compound & system & functional & remark & result \\
\hline
one N2 molecule on free-standing trigonal-prismatic (1H) monolayer MoS2 with a vacancy cluster of one Mo and all six surrounding S & chemisorbed & r²SCAN+rVV10 & one such state, which may not be the lowest & centre-of-mass height above the mid-plane of the sheet 0.00 Å; lateral COM distance from the defect centre 1.01 Å; θ_tilt of the molecular axis from the sheet normal 90 degrees; charge carried by the molecule according to Bader partitioning -1.24 e; shortest N(molecule)–Mo(sheet) distance 2.02 Å; intramolecular N-N bond length 1.247 Å \\
NO/graphene (one molecule, free-standing sheet, one C6 ring missing, 6 rim C replaced by O) & in its physisorption well on the way in & r²SCAN+rVV10 & - & centre-of-mass height above the mid-plane of the sheet 2.76 Å; lateral COM distance from the defect centre 2.91 Å; angle between the line from the molecule's N to its O and the normal that points away from the sheet 80 degrees; charge carried by the molecule according to Bader partitioning -0.08 e; shortest N(molecule)–C(sheet) distance 2.74 Å; N–O bond length of the molecule 1.165 Å \\